Calculated properties

Formula, Symmetry, System, Method, Remark, Result
copper dialuminide, I4/mcm, "Zr impurity, rich limits set by the pure elements or spontaneous vacancies, ignoring other compounds", PBEsol on r²SCAN geometries, the same calculation in r2SCAN missed its lab check; this route is in doubt, "equilibrium activation energy of diffusion by Al vacancies, from its most stable site (Cu-rich) 1.88 eV; equilibrium activation energy of diffusion by Al vacancies, from its most stable site (Al-rich) 2.15 eV"
scandium trialuminide, Pm3̄m, "Ru impurity, rich limits set by the pure elements or spontaneous vacancies, ignoring other compounds", optB86b-vdW on r²SCAN geometries, the same calculation in r2SCAN missed its lab check, "equilibrium activation energy of diffusion by Al vacancies, from its most stable site (Al-rich) 3.41 eV; equilibrium activation energy of diffusion by Al vacancies, from its most stable site (Sc-rich) 2.77 eV"